gaseous ReBr2⁺, quintet, cation of: rhenium dibromide; ωB97X-D3(BJ); Re-Br distance (center to ligand): 2.294 Å; Br-Re-Br angle: 118 degrees
gaseous ReBr3; PBE0-D3(BJ); Re-Br distance (centre to ligand): 2.383 Å; intrinsic atomic orbital charge on the central Re: 0.94 e; Bader charge on the central Re: 1.25 e